PBEsol on HSE06 geometries run on antiferrodistortive SrTiO3, oxygen–strontium divacancy (Va_O–Va_Sr), charge +1, spin 1/2, on the O site with 4 Sr and 2 Ti at a mean 2.49 Å, about C1 symmetry, nucleus: Sr with 11 O at 2.58 to 2.82 Å, 2.58 Å from the atom with the most spin (remark: this charge is never the stable one; some of the distortion may be the host's own) finished: electric quadrupole coupling constant of strontium-87 = -24.3 MHz, net spin within the atom's Voronoi cell = -0.001 electrons